First-principles data

At the r²SCAN+rVV10 level, S₄F₅N₃ [P1] shows an average volume per atom of 16.4 Å^3/atom.

According to DFT (r2SCAN), barium thorate (BaThO₃) [I4/mcm] has a volumetric mass density of 7.54 g/cm3, a signed distance to the hull of all other phases (positive above) of 33 meV per atom and an E_coh per atom of 6.89 eV per atom. Measurements on BaThO3 (phase not stated) find a density of 7.66 g/cm³ (given as specific gravity).

At the DFT (PBE) level, the Pd-Al compound Pd₉Al [Cmmm] shows a volumetric mass density of 10.81 g/cm3, a signed distance to the hull of all other phases (positive above) of 8 meV per atom, an E_coh per atom of 3.95 eV per atom and a DOS at EF of 1.38 per eV per atom.

According to DFT (PBEsol), the thallium tin sulfide TlSnS₂ [P-3m1] has an ωln of 9.7 meV, a clean-limit London penetration depth of 77 nm, an intrinsic coherence length ξ0 of 29 nm, a superconducting gap anisotropy on the Fermi surface of 31 % and a λep⟨(ħω)²⟩ of 216 meV².

According to hybrid DFT (HSE06), AuBi₂O₄I [C2/m] has a calculated min. direct gap of 2.55 eV.

According to hybrid DFT (HSE06), YSCl [Pmmn] has a calculated min. direct gap of 3.90 eV.

At the r²SCAN+rVV10 level, K2PtSb2 [Cmcm] shows an average volume per atom of 31.9 Å^3/atom.

At the DFT (r2SCAN) level, the calcium vanadium oxide Ca₂VO₄ [Fd-3m] shows a volumetric mass density of 3.51 g/cm3, a signed distance to the hull of all other phases (positive above) of 140 meV per atom and an E_coh per atom of 5.83 eV per atom.